First-principles data

alpha-quartz GeO2 (space group P3121)
functional: PBE
total energy with respect to the P3221 structure: 0.00 meV atom⁻¹

α-cristobalite SiO2 (space group P41212)
functional: MACE-MPA-0 (machine-learned potential)
total energy with respect to the P3221 structure: -8.87 meV atom⁻¹

Se (space group C2/m)
functional: LDA
remark: doubtful: it includes the strain energy of another functional's geometry
total energy with respect to the P3221 structure: 73.79 meV atom⁻¹